r2SCAN+rVV10 gives Mg-doped m-HfO2 (P21/c), 3.12 cat% Mg, with 1.56% compensating O vacancies (in-plane lattice fixed to the polar phase's (111) plane at -3% biaxial strain, most stable orientation of this phase, one Hf31MgO63 special quasirandom structure) (remark: the monoclinic phase is strongly distorted) a mean Born effective charge of Mg of 2.23 e, a mean Born effective charge of Hf of 5.12 e and a mean Born effective charge of O of -2.55 e.